{"formula": "rutile tin dioxide", "sg": "P4_2/mnm", "case": "indium substitutional on tin, N_defect = 1e20 cm^-3, charge state -1, free-carrier scattering omitted", "xc": "PBEsol (partly with r2SCAN force constants) + T-matrix and Boltzmann transport", "remark": "the same calculation in r2SCAN missed its lab check on dopants that give free carriers; the defect's scattering is probably a little low", "in-plane (⊥ c) lattice thermal conductivity at 300 K [W/mK]": 31.2, "lattice thermal conductivity along the c axis at 300 K [W/mK]": 45.9}
{"formula": "TaN (tantalum nitride)", "sg": "P-6m2", "case": "vacancy-mediated molybdenum diffusion, occupying the Ta lattice site, associated with a missing Ta atom", "xc": "PBEsol on r2SCAN geometries", "remark": "the same calculation in r2SCAN missed its lab check", "activation energy of diffusion at a fixed vacancy concentration [eV]": 3.54}